Calculated properties

compound & symmetry & case & observed & functional & remark & result \\
\hline
HfRhGe & P-62m & - & - & DFT (LDA) & doubtful: it includes the strain energy of another functional's geometry & energy of formation -0.9 eV per atom \\
In$_2$NAs & R3m & neutral As vacancy, 52-atom host supercell & - & DFT-PBE & - & density of states within about 0.4 eV of the Fermi level 0.163 states/eV per atom \\
Bi3Sb3Se2STe6 & Cm & - & - & revPBE+D3(BJ) & doubtful: it includes the strain energy of another functional's geometry & energy of formation -0.3 eV per atom \\
Pd$_6$TeSe$_5$ & R32 & - & - & PET-OMat-S (machine-learned potential) & - & volume 19 Å³ per atom \\
(100) Li$_3$AlGa$_2$O$_6$ surface & C2/m & 4.2 Å thick & - & PBE+D3(BJ) & doubtful: it includes the strain energy of another functional's geometry & surface energy 2.6 J/m² \\
HfMoN$_2$ & P-6m2 & vanadium on the Mo site, with 11.1% vanadium & - & DFT-PBEsol & - & density of states within about 0.4 eV of the Fermi level 0.542 states/eV per atom \\
GeSi$_2$C$_3$ & Cm & - & - & DFT-PBEsol & - & lattice constant a 20.49 Å; lattice constant b 2.576 Å; lattice constant c 6.038 Å \\
paraelectric SbSI & Pnma & Te on the I site, 1 out of 8 & - & r2SCAN+D3(BJ) & - & lattice constant a 8.650 Å; lattice constant b 4.087 Å; lattice constant c 10.16 Å; mean distance from the doped site to its 2 nearest neighbours 2.996 Å; change in volume per atom -0.554 % \\
(100) ordered Al$_{0.5}$Ga$_{0.5}$N surface & Pca2$_1$ & 13.7 Å thick & - & DFT-PBE & - & mean distance to the nearest neighbour 1.875 Å; distance between the film's outermost nuclei 11.85 Å; shortest distance between two atoms 1.774 Å \\
(010) Ti$_3$CN$_2$ surface & Cmmm & 6.4 Å thick & - & DFT-PBEsol & - & computed band gap 0.0 eV \\
(001) rock salt NbC surface & Fm-3m & 13.4 Å thick & NbC (Fm-3m): mean surface energy 2.35 J/m² & DFT-PBE & - & surface energy 1.4 J/m² \\
Cs4CdAsP & R3m & (11-20) surface, 12.4 Å film & - & DFT-PBEsol & - & computed smallest direct gap 0.585 eV \\
(110) CuSe surface & F-43m & 3.8 Å thick & - & PBE+D4 & - & work function 5.8 eV \\
MoW3S8 & R3m & sheet, 2 layers & - & r2SCAN+D3(BJ) & - & cleavage energy 0.5 J/m² \\
(11-20) wurtzite GaP surface & - & 9.6 Å thick & GaP (F-43m): surface energy 1.5 J/m² (single crystal, (110) face, indentation bend fracture) & DFT-PBEsol & - & surface energy 0.8 J/m² \\
(001) PtPb$_4$ surface & Ccce & 6.7 Å thick & - & DFT-PBE & doubtful: it includes the strain energy of another functional's geometry & surface energy 0.5 J/m² \\
(100) LaCu$_2$Sn$_2$ surface & P4/nmm & 6.8 Å thick & - & DFT-PBE & - & surface energy 0.9 J/m² \\
Ti$_2$RuAl & P4/mmm & Ga on the Al site, with 25% gallium & - & DFT-PBEsol & - & mean distance from the doped site to its 14 nearest neighbours 2.857 Å; change in volume per atom -0.276 % \\
Zr5Al2C3 & C2/m & Hf substituting for Zr (site 3 of 3), 1 in 15 & - & DFT-PBEsol & - & lattice constant a 5.711 Å; lattice constant b 3.297 Å; lattice constant c 17.25 Å; mean distance from the doped site to its 3 nearest neighbours 2.251 Å; change in volume per atom -0.286 % \\
Cd$_3$Zn$_5$S$_4$Se$_4$ & P1 & neutral Zn on the Cd site (site 1 of 3), 32-atom host supercell & - & PBEsol+D3 & - & computed widest gap near the Fermi level 1.114 eV; computed gap between filled and empty levels 1.114 eV \\
(11-20) alpha-LiAlO$_2$ surface & - & 5.7 Å thick & - & DFT-PBE & - & surface energy 1.8 J/m² \\
YCrO$_4$ & I4$_1$/a & Ca on the Y site, 1 out of 4 & - & DFT-PBE & - & lattice constant a 5.046 Å; lattice constant c 11.41 Å; mean distance from the doped site to its 8 nearest neighbours 2.453 Å; change in volume per atom 1.034 % \\
(11-20) CuCrS$_2$ surface & R3m & 7.0 Å thick & - & DFT-PBE & - & largest spin moment on one atom 2.775 μB \\
Fe3Co & Cmmm & - & - & DFT-PBE & - & lattice constant a 2.847 Å; lattice constant b 4.042 Å; lattice constant c 8.073 Å; density 8.095 g/cm³; mean distance to the nearest neighbour 2.460 Å; shortest distance between two atoms 2.456 Å \\
In$_4$Al$_2$As$_3$Sb$_3$ & P3m1 & Si on the Sb site (site 3 of 3), 1 out of 9 & - & MACE-MPA-0 (machine-learned potential) & - & substitution energy 0.9 eV \\
FeNiTlS2 & I-4m2 & (100) surface, 3.7 Å film & - & DFT-PBE & not the ground state & work function 4.6 eV \\
4H-Ge & P63/mmc & P substituting for Ge (site 1 of 2), 12.5% P & - & DFT-PBE & - & lattice constant a 4.121 Å; lattice constant c 12.87 Å; mean distance from the doped site to its 4 nearest neighbours 2.432 Å; change in volume per atom -1.277 % \\
In$_2$GaAs$_3$ & I-4m2 & neutral As interstitial, 30-atom supercell, referenced to the pure elements & - & DFT-PBEsol & - & defect formation energy 2.5 eV \\
HfSnS$_4$ & C2/m & sheet, 2 layers thick & - & DFT (LDA) & - & ionization potential 6.7 eV \\
TaWCo$_6$ & P4/mmm & Nb on the W site, 1 out of 4 & - & SevenNet-l3i5 (machine-learned potential) & - & substitution energy -0.5 eV \\
BaSrTi$_2$O$_6$ & Cm & - & Ba0.5Sr0.5TiO3 (alloy, Pm-3m): optical gap 3.05 eV (film, spin-coated at 5500 rpm on Si, annealed at 850 C, Tauc plot from reflectance) & PBEsol0 & - & computed band gap 4.1 eV \\
layered Li$_2$MnO$_3$ & C2/m & P on the O site (site 2 of 2), 1 out of 18 & - & DFT-PBEsol & - & net spin moment of the cell 1 μB; largest spin moment on one atom 2.343 μB \\